Computed values

tetragonal hafnium zirconate (P-4m2); PBE (remark: doubtful: it includes the strain energy of another functional's geometry); E_form -3.40 eV/atom
monoclinic In2GaAl2P5 (Cm); MACE-MPA-0 (machine-learned potential); bulk modulus 83 GPa
L10 NiFe (P4/mmm); SevenNet-l3i5 (machine-learned potential) (remark: without LO-TO splitting); highest phonon wavenumber at q = 0 (without LO–TO splitting) 236 cm^-1
rock-salt lanthanum monosulphide (Fm-3m), (001)-plane biaxial strain: +2%; PBE; D(E) averaged from about 0.2 eV below to about 0.2 eV above EF 0.619 states/eV per atom; average Fermi velocity 6.461 10⁵ m/s; energy difference ΔE with respect to the unstrained lattice 12.25 meV atom⁻¹; direction-averaged in-plane stress σip (positive for tension) 3.717 GPa
TaRhTe4, freestanding sheet; PBE (remark: doubtful: the gap is so narrow that the bands may be crossed or inverted); calculated lowest direct bandgap 0.019 eV
rhombohedral In4Ga3As7 (R3m); PET-OMat-S (machine-learned potential); E_form -0.25 eV/atom
cubic zirconium(IV) iodide (P-43m); r2SCAN+D3(BJ) (remark: without LO-TO splitting); highest phonon wavenumber at q = 0 (without LO–TO splitting) 250 cm^-1
TiSe2O6 (P21/c), +3% biaxial strain in the (100) plane, other dimensions held; PBE; lowest zone-center optical phonon frequency (negative if imaginary) 42.04 cm^-1